Simulation summary

Q: What does DD-PBE0 on HSE06 geometries give for a Cd_In center in bixbyite In2O3 (charge +1, spin 1, on the In site with 6 O at a mean 2.19 Å, about C2 symmetry, nucleus: In with 6 O at 2.15 to 2.27 Å, 2.27 Å from the atom with the most spin, mean of 2 alike) (remark: a lower, rearranged state exists; the isotropic part lacks core polarization)?
A: The indium-115 isotropic HFC constant is -39.5 MHz and the ¹¹⁵In anisotropic HF coupling A_aniso (A∥ = A_iso + 2A_aniso) is -0.70 MHz.

Task: estimate the HSE06 result for the V_Si–Ga_Si center in zinc blende SiGe (an ordered alloy, charge 0, spin 1/2, about C1 symmetry, nucleus: Ge with 2 Si at 2.43 to 2.45 Å and 1 Ga at 2.56 Å, 3.63 Å from the atom with the most spin).
Answer: Voronoi spin population of the atom 0.047 electrons, s contribution to the site's PAW-sphere spin magnetisation 0.011 electrons, l = 1 component of the spin population in the atom's PAW sphere 0.016 electrons and d-projected spin magnetization within the atom's PAW sphere 0.003 electrons

Q: What does r2SCAN on HSE06 geometries give for a Co_Zr center in monoclinic ZrO2 [P21/c, no. 14] (charge 0, spin 5/2, about C1 symmetry, nucleus: Co with 6 O at 1.84 to 2.15 Å, part of the defect and with the most spin) (remark: transition-metal guests' couplings missed their lab check; the orbital term is left out, and may be large; in a test radical the isotropic part was over 25% off the all-electron value)?
A: The A_iso(⁵⁹Co) is -112 MHz and the ⁵⁹Co dipolar hyperfine term A_dip (A_∥ = A_iso + 2A_dip) is 29.1 MHz.

Q: What does HSE06 give for a silicon monovacancy near the interface of Si3N4 with the (111) face of silicon (1.7 Å into the Si from interface 1, at a site bonded to 4 Si) (remark: one site in one model; the defect moves or rebonds away from this site; this method missed its lab check)?
A: The A_iso(29Si) of the atom with the highest spin population, q = +1 is -250.9 MHz.

Q: What does harmonic transition-state theory on optB88-vdW//rev-vdW-DF2 give for the elementary step SiI2N(C(CH3)(NCH(CH3)2))(CH(CH3)2)(ads) → SiIN(C(CH3)(NCH(CH3)2))(CH(CH3)2)(ads) + I(ads) on NiSi(010) with Ni/Si termination, indexed with axes b < a < c (remark: the same calculation in rev-vdW-DF2 missed its lab check on barriers)?
A: The log10 of the forward rate constant in s⁻¹ at 200 °C is 12.1, the log10 of the forward rate constant in s⁻¹ at 300 °C is 12.3, the log10 of the forward rate constant in s⁻¹ at 400 °C is 12.4 and the log10 of the reverse rate coefficient in s⁻¹ per surface site at 300 °C, for unit coverages of the reacting species is 5.9.

Q: What does r2SCAN+rVV10 give for MeOH adsorbed on GaN(0001), with three Cl for every four top Ga atoms (coverage 0.95 per nm², intact) (remark: the slab has an unscreened polarization field; at best metastable, as a reacted form is lower in r2SCAN+rVV10)?
A: The total Bader charge summed over the adsorbate atoms, net of nuclear charge is 0.02 e and the adsorption-induced vacuum level shift is -0.30 eV.

Q: What does LDA give for non-polar orthorhombic (Pbcn) HfO2 with Se on 1.56% of the anion sites (stress-free, Hf32O63Se cell) (remark: not checked against measurements)?
A: The shortest lattice parameter of the pseudocubic cell is 4.910 Å, the b_pc (a_pc ≤ b_pc ≤ c_pc) is 5.159 Å and the length of the longest pseudocubic cell edge is 5.650 Å.

Q: What does B2GP-PLYP-D3(BJ)//ωB97X-D3(BJ) give for the gas-phase dissociative ionization e⁻ + GaMe3(thf) → GaMe2(thf)⁺ + CH3 + 2 e⁻ (thf: tetrahydrofuran) (remark: not checked against measurements)?
A: The thermochemical onset at 0 K is 7.88 eV.